{"formula": "splitting of surface-bound N2H4 into 2 surface-bound NH2 fragments on ruthenium(0001) with a pre-existing oxygen coverage of 5.9 atoms per nm²", "case": "1.02 nm² cell", "xc": "harmonic transition-state theory on RPBE//rev-vdW-DF2", "remark": "any barrier to entering the layer is left out", "log10 of the reaction probability per collision from the gas (300 °C, if the layer doesn't block it)": -0.4}